First-principles data

Task: estimate the r2SCAN meta-GGA result for Nb<sub>5</sub>Si<sub>2</sub> (space group #137).
Answer: energy of formation -0.40 eV per atom

Task: estimate the r2SCAN meta-GGA result for ordered NaCd<sub>0.5</sub>Zn<sub>0.5</sub>Br<sub>2</sub> (space group #121).
Answer: energy of formation -1.12 eV per atom

Q: What does r2SCAN+U give for Zn<sub>2</sub>GaMoO<sub>5</sub> (space group #160)?
A: The energy of formation is -1.91 eV per atom.

Task: estimate the r2SCAN+rVV10 result for ordered Hg<sub>0.4</sub>Cd<sub>0.6</sub>Se (space group #44).
Answer: energy of formation -0.52 eV per atom

Task: estimate the r2SCAN meta-GGA result for Cu<sub>3</sub>Co<sub>6</sub>Se<sub>8</sub> (space group #166).
Answer: energy of formation -0.21 eV per atom

Task: estimate the r2SCAN meta-GGA result for ZrMn<sub>2</sub>Pd<sub>3</sub> (space group #164).
Answer: energy of formation -0.53 eV per atom

Task: estimate the DFT (PBEsol) result for VSi<sub>4</sub>C<sub>5</sub> (space group #82).
Answer: energy of formation -0.03 eV per atom

Q: What does r2SCAN meta-GGA give for TiMn<sub>2</sub>GeC (space group #63)?
A: The energy of formation is -0.33 eV per atom.

Q: What does r2SCAN meta-GGA give for Mg6CoRu3 (space group R32)?
A: The energy of formation is -0.05 eV per atom.

Q: What does r2SCAN meta-GGA give for VWSn<sub>2</sub> (space group #107)?
A: The energy of formation is 0.14 eV per atom.

Task: estimate the r2SCAN meta-GGA result for Nb<sub>3</sub>O (space group #167).
Answer: energy of formation -0.97 eV per atom

Task: estimate the r2SCAN+rVV10 result for Bi<sub>2</sub>IrO<sub>7</sub> (space group #65).
Answer: energy of formation -0.84 eV per atom